MoCr3O8 (Pm), N substituting for O (site 1 of 8), 12.5% N / r2SCAN / mean density of states in a window of roughly ±0.4 eV centred on E_F 0.234 states/eV per atom / degree of spin polarisation around E_F 83.58 % / total spin moment m_s of the cell 6.999 μ_B / maximum local spin moment 2.141 μ_B
Al10NbW (P312), Cd_Al (site 1 of 5), 10% Cd / SCAN / mean density of states in a window of roughly ±0.4 eV centred on E_F 0.436 states/eV per atom